r2SCAN+D3(BJ)-ATM predicts that monoclinic ordered InP0.8Sb0.2(010) (Cm, #8) (6.4 Å thick layer) has an E_surf of 0.8 J/m2. HSE predicts that trigonal SrAg2Te2(10-11) (P-3m1, #164) (7.1 Å thick layer) has an E_vac − E_VBM of 4.9 eV. DSH gives lutetium-site hafnium (Hf_{Lu}) in hexagonal FrLuS2 (P63/mmc, #194) (1 out of 8) a theoretical electronic gap between occupied and empty levels of 0.000 eV. GGA-PBEsol predicts that the (11-20) surface of TaNiCu (P-6m2) (8.3 Å film) has a theoretical energy band gap of 0.0 eV. r²SCAN gives a film, in (10-10) orientation, of CrPdP (approximately 11 Å thick) a theoretical energy band gap of 0.0 eV. OFR2 gives germanium-site bismuth (Bi_{Ge}) (site 1 of 4) in trigonal Ge4Si5C3 (P3m1, #156) (1 out of 12) (remark: doubtful: it includes the strain energy of another functional's geometry) a ΔE_sub of 0.8 eV. MACE-MPA-0 (machine-learned potential) gives a neutral vacancy on the gallium sublattice (V_{Ga}) (site 3 of 4) in monoclinic ordered In0.2Ga0.8N (Cm, #8) (30 atoms per supercell, pure elements as reference) a defect formation energy of 6.3 eV. WC predicts that monoclinic ordered PbSe0.375Te0.25S0.375 (P2/m, #10) (remark: doubtful: it includes the strain energy of another functional's geometry) has an energy of mixing ΔE_mix (reference states: Pb8Se3Te5 and Pb8Se3S5, both in space group P2/m) of 33.66 meV per atom. GAM predicts that hexagonal KZnSb (P63/mmc, #194) (remark: doubtful: it includes the strain energy of another functional's geometry) has a ΔEf of -0.2 eV atom⁻¹. GGA-PBEsol predicts that tetragonal ordered Cd0.4Zn0.6S0.8Se0.2(100) (I-4m2, #119) (5.9 Å thick layer) has an E_vac − E_VBM of 5.6 eV. r2SCAN+SOC gives gallium-site silicon (Si_{Ga}) (8-fold site) in orthorhombic Y2Pt4NiGa3 (C222, #21) (1 out of 9) (remark: doubtful: it includes the strain energy of another functional's geometry) a ΔE_sub of -0.2 eV. GGA-PBEsol predicts that monoclinic Sc4BBrCl4 (C2/m, #12) has a Debye temperature from elastic wave velocities of 343.0 K. r²SCAN gives monoclinic Mg4Co(001) (C2/c, #15) (7.8 Å thick layer) an electronic density of states near the Fermi level (within about 0.2 eV) of 0.456 states/eV per atom, a spin polarization around the Fermi energy of -5.48 % and a max. atomic spin moment ms of 1.360 μ_B. GGA-PBEsol predicts that IrCo7Ni2 (C2/m) has a shortest interatomic distance of 2.424 Å. r²SCAN gives tetragonal Ta8VCr3Fe4 (P4/mmm, #123) a mean atomic volume of 15 Å3/atom. HSE gives the (010) surface of Sc2Te3 (P21/m) (4.1 Å film) an E_surf of 0.4 J/m2. r²SCAN predicts that orthorhombic AgAu3Al4O8 (Imm2, #44) has an electron effective mass m* of 0.60 mₑ. GGA-PBEsol predicts that a neutral vacancy on the barium sublattice (V_{Ba}) (10-fold site) in triclinic Ba2GaSnAs (P-1, #2) (30 atoms per supercell, pure elements as reference) (remark: doubtful: a label or description may not fit the structure that was computed) has a defect formation energy of 3.9 eV. WC predicts that trigonal Cu2HfAs2 (P-3m1, #164) has an electronic density of states near the Fermi level (within about 0.4 eV) of 0.212 states/eV per atom. r²SCAN gives the (11-20) surface of CaZnGe (P63/mmc) (6.4 Å film) a workfunction of 4.1 eV. PET-OMAD-S (machine-learned potential) gives orthorhombic Mg2Ir2Li3Zn (C222, #21) a mean atomic volume of 14 Å3/atom. PET-OMat-S (machine-learned potential) gives orthorhombic Sc2ZrCoCu2Al3(010) (Amm2, #38) (11.3 Å thick layer) an E_surf of 1.4 J/m2. GGA-PBEsol predicts that trigonal TaMoFe4(10-10) (P-3m1, #164) (8.1 Å thick layer) has a theoretical energy band gap of 0.0 eV. HSE gives tetragonal ordered Hf0.5Ti0.5TaGe(100) (I4mm, #107) (5.7 Å thick layer) an electronic density of states near the Fermi level (within about 0.2 eV) of 0.830 states/eV per atom.